At the optB88-vdW on rev-vdW-DF2 geometries level, an ordered monolayer of the silanetriol C11H24O3Si (O-H* + R-Si(OH)3 → O-Si(OH)2R* + H2O, R = undec-10-enyl) on (101) face of α-cristobalite (SiO2) bearing 4.9 single silanol groups per square nanometre (remark: not checked against measurements; the silanes aren't cross-linked; a small difference, which magnifies errors) shows a reaction energy per added molecule (on going from 2.45 to 4.90 per nm², negative if favourable) of -1.9 eV. According to optB88-vdW on rev-vdW-DF2 geometries, an ordered monolayer of the thiol C6H6S (R-SH → RS* + H*, R = phenyl, H* on a surface anion) on pristine Cu2O(111) (remark: not checked against measurements; a non-stoichiometric surface may be more stable; a small difference, which magnifies errors; at one density or more, the molecules pull a cation off the surface, and may etch it; at one density or more, includes a rearrangement of the surface) has a reaction energy per added molecule (on going from 3.23 to 4.84 per nm², negative if favourable) of -1.7 eV. According to r2SCAN+rVV10 on rev-vdW-DF2 geometries, an ordered monolayer of the alcohol C4H10O (R-OH → RO* + ½ H2, R = butyl) on bare Cu(111) (remark: not checked against measurements; a small difference, which magnifies errors) has a reaction energy per added molecule (on going from 3.64 to 4.55 per nm², negative if favourable) of -0.5 eV and a reaction energy per added molecule (on going from 4.55 to 5.21 per nm², negative if favourable) of -0.2 eV. At the optB88-vdW on rev-vdW-DF2 geometries level, an ordered monolayer of the silanetriol C2H8O3Si (O-H* + R-Si(OH)3 → O-Si(OH)2R* + H2O, R = ethyl) on hydroxylated α-Al2O3(0001), with 15.3 bridging OH per nm² (remark: not checked against measurements; the silanes aren't cross-linked; a small difference, which magnifies errors) shows a reaction energy per added molecule (on going from 3.41 to 5.11 per nm², negative if favourable) of 0.9 eV. At the ωB97M-V//r2SCAN+rVV10 level, an inhibitor layer of hexafluoroacetylacetone (enol) (bound by Hhfac + OH* → C5HO2F6* + H2O) on a-HfO2 slab with 6.7 surface OH per nm² (1.19 nm² periodic slab model) (remark: r2SCAN+rVV10 missed its lab check on layers' densities and losses; one patch of a glass that a learned potential made) shows a reaction energy per added molecule (from 0 to 0.8 per nm²) of -0.96 eV, a reaction energy per added molecule (from 0.8 to 1.7 per nm²) of -1.05 eV, a reaction energy per added molecule (from 1.7 to 2.5 per nm²) of -0.85 eV and a reaction energy per added molecule (from 2.5 to 3.3 per nm²) of 0.24 eV. At the optB88-vdW//r2SCAN+rVV10 level, an inhibitor layer of butanethiol (bound by BuSH + Cl* → C4H9S* + HCl) on Cl/Si(100)-(2×1) at one Cl per dimer atom (1.18 nm² periodic slab model) (remark: r2SCAN+rVV10 missed its lab check on layers' densities and losses; the full layer is unfavourable at 200 °C and 100 Pa; this layer may not form) shows a reaction energy per added molecule (from 5.9 to 6.8 per nm²) of 0.08 eV. At the r2SCAN+rVV10 level, an inhibitor layer of trichloro(propyl)silane (bound by Si(nPr)Cl3 → SiC3H7* + 3 Cl*) on clean W(110) surface (1.48 nm² periodic slab model) (remark: this method missed its lab check on layers' densities and losses) shows a reaction energy per added molecule (from 0 to 0.7 per nm²) of -5.49 eV, a reaction energy per added molecule (from 0.7 to 1.3 per nm²) of -5.22 eV and a reaction energy per added molecule (from 1.3 to 2 per nm²) of -3.80 eV. According to rev-vdW-DF2, an ordered monolayer of the carboxylic acid C13H10O2 (R-COOH → RCOO* + ½ H2, R = biphenyl-4-yl) on bare Ru(0001) (remark: not checked against measurements; a small difference, which magnifies errors) has a reaction energy per added molecule (on going from 3.17 to 3.97 per nm², negative if favourable) of -2.6 eV and a reaction energy per added molecule (on going from 3.97 to 4.54 per nm², negative if favourable) of -2.1 eV. At the optB88-vdW//r2SCAN+rVV10 level, an inhibitor layer of trichloro(propyl)silane (bound by Si(nPr)Cl3 → SiC3H7* + 3 Cl*) on clean Mo(110) surface (1.54 nm² periodic slab model) (remark: r2SCAN+rVV10 missed its lab check on layers' densities and losses; the first product reacted further) shows a reaction energy per added molecule (from 0 to 0.7 per nm²) of -5.54 eV, a reaction energy per added molecule (from 0.7 to 1.3 per nm²) of -5.29 eV and a reaction energy per added molecule (from 1.3 to 2 per nm²) of -4.14 eV. According to rev-vdW-DF2, an ordered monolayer of the thiol C4H10S (R-SH → RS* + ½ H2, R = butyl) on bare Pt(111) surface (remark: not checked against measurements; a small difference, which magnifies errors) has a reaction energy per added molecule (on going from 3.75 to 4.28 per nm², negative if favourable) of -1.3 eV and a reaction energy per added molecule (on going from 4.28 to 5.00 per nm², negative if favourable) of -1.4 eV. At the r2SCAN+rVV10 level, an inhibitor layer of ethanol (bound by EtOH + OH* → C2H5O* + H2O) on amorphous WO3 with 4.1 OH/nm² (model of the native oxide on W) (1.46 nm² periodic slab model) (remark: this method missed its lab check on layers' densities and losses; one patch of a glass that a learned potential made; this layer may not form) shows a reaction energy per added molecule (from 0 to 0.7 per nm²) of -0.39 eV, a reaction energy per added molecule (from 0.7 to 1.4 per nm²) of -0.38 eV, a reaction energy per added molecule (from 1.4 to 2 per nm²) of -0.20 eV and a reaction energy per added molecule (from 2 to 2.7 per nm²) of -0.16 eV. At the r2SCAN+rVV10 level, an inhibitor layer of ethanol (bound by EtOH → C2H5O* + H*, opening a bond of the surface) on amorphous Si3N4 with 4.3 NH2 and 4.3 NH per nm² (1.16 nm² cell) (remark: this method missed its lab check on layers' densities and losses; one more molecule would fit; one patch of a glass that a learned potential made; sensitive to the site; the slab has a lower form; this layer may not form) shows a reaction energy per added molecule (from 0.9 to 1.7 per nm²) of -1.45 eV and a reaction energy per added molecule (from 1.7 to 2.6 per nm²) of -0.95 eV. At the RPBE//r2SCAN+rVV10 level, an inhibitor layer of hexanethiol (bound by HexSH → C6H13S* + ½ H2) on clean TiN(100) surface (1.78 nm² periodic slab model) (remark: r2SCAN+rVV10 missed its lab check on layers' densities and losses) shows a reaction energy per added molecule (from 0 to 0.6 per nm²) of -0.11 eV, a reaction energy per added molecule (from 0.6 to 1.1 per nm²) of -0.09 eV, a reaction energy per added molecule (from 1.1 to 1.7 per nm²) of 0.09 eV, a reaction energy per added molecule (from 1.7 to 2.2 per nm²) of 0.05 eV, a reaction energy per added molecule (from 2.2 to 3.4 per nm²) of -0.33 eV and a reaction energy per added molecule (from 3.4 to 3.9 per nm²) of 0.14 eV.